Compound & Symmetry & Method & Result \\
\hline
Cu3Ga5Al3 & I4mm & DFT (r2SCAN) & root-mean-square Fermi velocity 9.90 10⁵ m/s; plasma frequency along a 7.86 eV; plasma frequency along b 7.86 eV; plasma frequency along c 4.43 eV \\
hexagonal Pt3Ti5 & P6_3/mcm, hexagonal & DFT (r2SCAN) & root-mean-square Fermi velocity 1.90 10⁵ m/s; plasma frequency along a 1.76 eV; plasma frequency along b 1.76 eV; plasma frequency along c 2.00 eV \\
rhombohedral H3TiV & R3m, rhombohedral & DFT (r2SCAN) & root-mean-square Fermi velocity 2.52 10⁵ m/s; plasma frequency along a 2.32 eV; plasma frequency along b 2.32 eV; plasma frequency along c 1.64 eV \\
Tm7S9 & R-3 & DFT (r2SCAN) & root-mean-square Fermi velocity 6.65 10⁵ m/s; ratio of the middle to the lowest plasma frequency 2.3 \\
hexagonal Hf2SiV3 & P6_3/mmc, hexagonal & DFT (r2SCAN) & root-mean-square Fermi velocity 1.65 10⁵ m/s; plasma frequency along a 1.57 eV; plasma frequency along b 1.57 eV; plasma frequency along c 1.69 eV \\
rhombohedral As2PbSn2 & R-3m, rhombohedral & DFT (r2SCAN) & root-mean-square Fermi velocity 8.73 10⁵ m/s; plasma frequency along a 3.99 eV; plasma frequency along b 3.99 eV; plasma frequency along c 4.96 eV \\
hexagonal GeSrZn4 & P-6m2, hexagonal & DFT (r2SCAN) & root-mean-square Fermi velocity 8.83 10⁵ m/s; plasma frequency along a 4.99 eV; plasma frequency along b 4.99 eV; plasma frequency along c 6.13 eV \\
trigonal AgHo2In3 & P3m1, trigonal & DFT (r2SCAN) & root-mean-square Fermi velocity 5.55 10⁵ m/s; ratio of the middle to the lowest plasma frequency 1.7 \\
tetragonal CHf2N & I4_1/amd, tetragonal & DFT (r2SCAN) & root-mean-square Fermi velocity 9.44 10⁵ m/s; plasma frequency along a 6.69 eV; plasma frequency along b 6.69 eV; plasma frequency along c 5.20 eV \\
hexagonal ScZr & P-6m2, hexagonal & DFT (r2SCAN) & root-mean-square Fermi velocity 2.86 10⁵ m/s; plasma frequency along a 3.38 eV; plasma frequency along b 3.38 eV; plasma frequency along c 3.20 eV \\
tetragonal Ag2CuTi6 & I4/mmm, tetragonal & DFT (r2SCAN) & root-mean-square Fermi velocity 3.22 10⁵ m/s; plasma frequency along a 3.22 eV; plasma frequency along b 3.22 eV; plasma frequency along c 2.22 eV \\
Sc3HfN4 & P63/mmc & DFT (r2SCAN) & root-mean-square Fermi velocity 3.40 10⁵ m/s; plasma frequency along a 3.07 eV; plasma frequency along b 3.07 eV; plasma frequency along c 1.59 eV \\
RbBiInCl6 & F-43m & DFT (r2SCAN) & root-mean-square Fermi velocity 6.27 10⁵ m/s; plasma frequency along a 2.58 eV; plasma frequency along b 2.58 eV; plasma frequency along c 2.58 eV \\
hexagonal Hf3Sn & P6_3/mmc, hexagonal & DFT (r2SCAN) & root-mean-square Fermi velocity 3.46 10⁵ m/s; plasma frequency along a 2.86 eV; plasma frequency along b 2.86 eV; plasma frequency along c 3.75 eV \\
rhombohedral C2MgW & R-3m, rhombohedral & DFT (r2SCAN) & root-mean-square Fermi velocity 6.15 10⁵ m/s; plasma frequency along a 4.22 eV; plasma frequency along b 4.22 eV; plasma frequency along c 3.93 eV \\
rhombohedral Ge2SbTe4 & R-3m, rhombohedral & DFT (r2SCAN) & root-mean-square Fermi velocity 5.48 10⁵ m/s; plasma frequency along a 3.79 eV; plasma frequency along b 3.79 eV; plasma frequency along c 3.08 eV \\
rhombohedral AsSn4 & R-3m, rhombohedral & DFT (r2SCAN) & root-mean-square Fermi velocity 10.70 10⁵ m/s; plasma frequency along a 6.82 eV; plasma frequency along b 6.82 eV; plasma frequency along c 5.33 eV \\
rhombohedral Al4GaZn3 & R3m, rhombohedral & DFT (r2SCAN) & root-mean-square Fermi velocity 12.24 10⁵ m/s; plasma frequency along a 9.26 eV; plasma frequency along b 9.26 eV; plasma frequency along c 9.19 eV \\
trigonal Ag3Al3Zn5 & P3m1, trigonal & DFT (r2SCAN) & root-mean-square Fermi velocity 10.04 10⁵ m/s; plasma frequency along a 6.76 eV; plasma frequency along b 6.76 eV; plasma frequency along c 7.30 eV \\
rhombohedral Li2Si & R-3m, rhombohedral & DFT (r2SCAN) & root-mean-square Fermi velocity 8.06 10⁵ m/s \\
trigonal O6Sb2Tl & P-31m, trigonal & a sum over the Fermi surface (r2SCAN on LDA's structure, without spin-orbit coupling) & root-mean-square Fermi velocity 3.75 10⁵ m/s; resistivity times mean free path 27.9 10⁻¹⁶ Ω m²; resistivity times mean free path, along the best axis 21.8 10⁻¹⁶ Ω m²; resistivity times mean free path, along the worst axis 32.4 10⁻¹⁶ Ω m²; spin polarisation of the current, negative for the minority spin 0.00 % \\
Cd2GaC & P-31m & DFT (r2SCAN) & root-mean-square Fermi velocity 7.75 10⁵ m/s; plasma frequency along a 5.27 eV; plasma frequency along b 5.27 eV; plasma frequency along c 0.77 eV \\
orthorhombic H3NiV & Cmcm, orthorhombic & DFT (r2SCAN) & root-mean-square Fermi velocity 1.47 10⁵ m/s; plasma frequency along a 1.91 eV; plasma frequency along b 1.90 eV; plasma frequency along c 1.59 eV \\
L12 Pt3Ti & - & DFT (r2SCAN) & root-mean-square Fermi velocity 3.87 10⁵ m/s; plasma frequency along a 2.52 eV; plasma frequency along b 2.52 eV; plasma frequency along c 2.52 eV \\
orthorhombic CdIn4Sn & Cmmm, orthorhombic & DFT (r2SCAN) & root-mean-square Fermi velocity 13.28 10⁵ m/s; plasma frequency along a 8.52 eV; plasma frequency along b 8.62 eV; plasma frequency along c 8.38 eV \\
cubic InPd2Sn & Fm-3m, cubic & DFT (r2SCAN) & root-mean-square Fermi velocity 9.71 10⁵ m/s; plasma frequency along a 6.52 eV; plasma frequency along b 6.52 eV; plasma frequency along c 6.52 eV \\
cubic Cu3HMg & Pm-3m, cubic & DFT (r2SCAN) & root-mean-square Fermi velocity 10.82 10⁵ m/s; plasma frequency along a 7.88 eV; plasma frequency along b 7.88 eV; plasma frequency along c 7.88 eV \\
cubic Ba3O12Ta4 & Im-3m, cubic & DFT (r2SCAN) & root-mean-square Fermi velocity 6.18 10⁵ m/s; plasma frequency along a 3.67 eV; plasma frequency along b 3.67 eV; plasma frequency along c 3.67 eV \\
1T-rhodium ditelluride & P-3m1, trigonal & DFT (r2SCAN) & root-mean-square Fermi velocity 7.05 10⁵ m/s \\
ScWC2 & P63/mmc & DFT (r2SCAN) & root-mean-square Fermi velocity 3.17 10⁵ m/s; plasma frequency along a 4.63 eV; plasma frequency along b 4.63 eV; plasma frequency along c 3.24 eV \\
LiTi3Pt2O & Fd-3m & DFT (r2SCAN) & root-mean-square Fermi velocity 1.72 10⁵ m/s; plasma frequency along a 2.12 eV; plasma frequency along b 2.12 eV; plasma frequency along c 2.12 eV \\
tetragonal CNTa2 & P4/mmm, tetragonal & DFT (r2SCAN) & root-mean-square Fermi velocity 10.08 10⁵ m/s; plasma frequency along a 9.47 eV; plasma frequency along b 9.47 eV; plasma frequency along c 9.22 eV \\